crystal  space group  case  theory  remark  result
NbVW2  Cmmm  -  BEEF-vdW  -  density of states within about 0.2 eV of the Fermi energy 0.785 states/eV per atom; average band velocity magnitude at E_F 4.956 10⁵ m/s
Ba2EuCaMg2  I4/mmm  -  HSE  not the ground state  magnetic moment per atom 1.25 μB per atom
Hf2PTe2  R-3m  in the Hf2PSe2 lattice  HSE06+D3(BJ)  -  density of states within about 0.2 eV of the Fermi energy 0.293 states/eV per atom
ordered Mg2Si0.5Ge0.5O4  F-43m  -  r²SCAN  -  lowest optical phonon frequency at Γ (imaginary shown as negative) 207.4 cm-1; mean high-frequency relative permittivity 3.030; static refractive index n(0) averaged over directions 1.741; extraordinary minus ordinary refractive index 0.000
Ba2HfS4  I4/mmm  -  HISS+SOC  -  calculated E_gap 2.04 eV
RbLiGeF6  P312  +1.2% shear strain between [0001] and [1-100]  r²SCAN  -  calculated E_gap 7.28 eV
YRhNiB2C  I-4m2  -  GGA-PBEsol  -  C33 343.2 GPa; C44 55.97 GPa; Drude plasma energy ħω_p averaged over directions 3.705 eV; Drude plasma frequency for light polarized in the basal plane 3.506 eV; ħω_p,c 4.074 eV; ⟨ρλ⟩ (orientational average) 20.41 10⁻¹⁶ Ω m²
HfTiN  P3m1  -  GGA-PBEsol  without LO-TO splitting  highest phonon wavenumber at q = 0 (without LO–TO splitting) 547 cm-1
MgZrAg  P4/nmm  -  LDA  -  density of states within about 0.2 eV of the Fermi energy 0.406 states/eV per atom
In2AlP2As  Cm  at 1.5 GPa  r²SCAN  -  cell volume per atom 24.2 Å3/atom
Ba2Zn4AlGaSn2  Amm2  -  LDA  doubtful: it includes the strain energy of another functional's geometry  ΔH_f -0.38 eV/atom
orthorhombic InS  -  -  GGA-PBEsol  -  Debye temperature from elastic constants 226.1 K